DFT results

[r2SCAN+rVV10] N2 O3 Zr3 [Cmcm]: calculated Kane energy of the transition across the least direct gap = 1.70 eV
[Boltzmann equation in the hybrid HSE06] ordered ZnSn₀.₅Si₀.₅P₂ [I-4]: share of the lattice thermal conductivity that is tunnelling between modes at 300 K by the Boltzmann equation in HSE06 = 0.27 %, ratio of the best direction's lattice thermal conductivity to the worst's at 300 K by the Boltzmann equation in HSE06 = 1.10, lattice thermal conductivity in its worst direction at 300 K by the Boltzmann equation in HSE06 = 25.79 W/(m K), mean width of the phonons, as a share of their frequency, at 300 K by the Boltzmann equation in HSE06 = 0.80 %, mean lattice thermal conductivity in HSE06 at 300 K = 27.6 W/(m K)